Calculations on hexagonal cuprous chromite (CuCrO2) in P63/mmc with r2SCAN yield a crystal density of 5.66 g/cm3, a decomposition energy ΔEd (compound minus competing phases) of -50 meV per atom and a crystal binding energy relative to isolated atoms of 5.03 eV atom⁻¹.